Computed values

Q: What does DFT-r2SCAN give for BaHg2Tl2 [P4_2/mnm]?
A: The D(EF) is 0.42 per eV per atom.

Task: estimate the DFT-r2SCAN result for Mg9Si5 [R-3c].
Answer: average partial charge on magnesium by Bader partitioning 1.55 e and average partial charge on silicon by Bader partitioning -2.79 e